Computed values

## GeBiGaTe4 (R3m), +2% biaxial strain in the (0001) plane, other dimensions held
DFT (LDA) results
remark: doubtful
density of states within about 0.2 eV of the Fermi level: 0.253 states/eV per atom

## CuO₂ (Fd-3m)
DFT-PBE results
density: 4.477 g/cm³
mean distance to the nearest neighbour: 1.946 Å
lattice constant a: 8.277 Å
shortest distance from Cu to another atom: 1.946 Å

## GaAl2NP2 (I-4m2)
PET-OMAD-S (machine-learned potential) results
elastic constant C44: 72.65 GPa

## AuLiO₂ (C2/c)
DFT-PBE results
formation energy: -0.88 eV/atom